DFT results

| compound | space group | case | theory | remark | result | lab value |
|---|---|---|---|---|---|---|
| Cd<sub>4</sub>Se<sub>3</sub>Te | No. 8 | - | evGW0@PBEsol | - | calculated band gap 1.13 eV | - |
| Pd2PtSn | P4/mmm | -1.5% biaxial strain in the (001) plane | MACE-MPA-0 (machine-learned potential) | without LO-TO splitting | highest zone-center phonon 193 cm-1 | - |
| Ti<sub>3</sub>PbB | No. 221 | - | DFT (PBEsol) | - | formation energy -0.39 eV/atom | - |
| 2H-YCuO<sub>2</sub> | No. 194 | - | PBE0 | - | calculated band gap 4.87 eV | YCuO2 (phase not stated): optical gap 3.5 eV |
| Cd<sub>2</sub>MgS<sub>2</sub>Te | No. 156 | - | TPSS | - | calculated smallest direct gap 0.370 eV | - |
| Cs<sub>2</sub>SrOsO<sub>6</sub> | No. 225 | - | DFT (LDA) | doubtful | mean electronic relative permittivity 4.588; long-wavelength refractive index (mean over directions) 2.142 | - |
| TiSiCSn | R3m | - | DFT (r2SCAN) | - | density of states within about 0.2 eV of the Fermi level 0.680 states/eV per atom; mean Fermi velocity 2.864 10⁵ m/s; spin polarisation near the Fermi level 48.45 %; largest spin moment on one atom 1.250 μB | - |
| HfSn3O8 | C2/m | - | HSEsol | - | calculated smallest direct gap 3.635 eV | - |
| SrBa<sub>3</sub>S<sub>4</sub> | No. 166 | - | hybrid DFT (HSE06) | - | calculated band gap 3.15 eV | - |
| alpha-silver gallium oxide | - | +3% shear, axes [11-20] and [0001] | DFT (r2SCAN) | - | lowest optical phonon at the zone centre (negative if imaginary) 79.68 cm⁻¹ | - |
| Ag<sub>3</sub>Tl<sub>2</sub>BiO<sub>6</sub> | No. 12 | under biaxial strain of +0.8% in the (100) plane | PET-OMAD-S (machine-learned potential) | without LO-TO splitting | highest zone-center phonon 530 cm-1 | - |
| PdSnSb<sub>2</sub> | No. 65 | - | r2SCAN-L | - | volume 25.0 Å³/atom | - |
| NaFeS3 | R-3 | -2% biaxial strain in the (0001) plane | PET-MAD-S 1.6 (machine-learned potential) | doubtful: it relaxed to a cell whose proportions differ from the given one's by over 8% | lowest optical phonon at the zone centre (negative if imaginary) 44.92 cm⁻¹ | - |
| Y<sub>4</sub>AgAl<sub>3</sub> | No. 47 | - | PET-OMAD-S (machine-learned potential) | - | bulk modulus 62 GPa | - |
| Zn<sub>2</sub>Si<sub>2</sub>PSb<sub>3</sub> | No. 5 | - | PBEsol0+SOC | without LO-TO splitting | highest zone-center phonon 456 cm-1 | - |
| ZrTaGa | P4/nmm | - | hybrid DFT (HSE06) | - | calculated band gap 0.00 eV | - |
| Cs<sub>2</sub>K<sub>2</sub>AuCl<sub>3</sub> | No. 123 | - | DFT (PBEsol) | - | volume 37.9 Å³/atom | - |
| Ni3AgAu2In6 | R-3 | +3% biaxial strain in the (0001) plane | r2SCAN+SOC | - | density of states within about 0.4 eV of the Fermi level 0.457 states/eV per atom; energy relative to the unstrained cell 16.28 meV/atom; mean in-plane stress, positive in tension 4.231 GPa | - |
| Sr2ZnAl3 | Cm | - | PET-OMat-S (machine-learned potential) | - | lowest optical phonon at the zone centre (negative if imaginary) 82.44 cm⁻¹ | - |
| alpha-titanium | - | +4.5% shear, axes [11-20] and [1-100] | MEAM (force field) | without LO-TO splitting | highest zone-center phonon 257 cm-1 | - |
| Zr<sub>3</sub>SnSe<sub>8</sub> | No. 166 | - | rVV10 | - | density of states within about 0.4 eV of the Fermi level 0.282 states/eV per atom; shear modulus (Hill average) 11.84 GPa; Young's modulus (Hill average) 31.75 GPa; elastic constant C11 83.01 GPa; elastic constant C12 26.45 GPa; elastic constant C13 17.33 GPa | - |
| Zr<sub>6</sub>Ta<sub>3</sub>Ir<sub>2</sub>Rh | No. 65 | - | DFT (LDA) | - | density of states within about 0.4 eV of the Fermi level 0.917 states/eV per atom | - |
| CaRu<sub>2</sub>SiP | No. 107 | - | mBEEF | - | volume 16.2 Å³/atom | - |
| SrPbO2 | Pmc21 | - | DFT (r2SCAN) | doubtful: it includes the strain energy of another functional's geometry | formation energy -2.14 eV/atom | - |